Simulation summary

- magnesium zinc cadmium oxide MgZnCdO3 (space group Cm, No. 8): hybrid DFT (HSE06) (remark: doubtful: it includes the strain energy of another functional's geometry) ΔE_mix vs. P3m1 MgZn2O3 and P3m1 MgCd2O3 2.768 meV/atom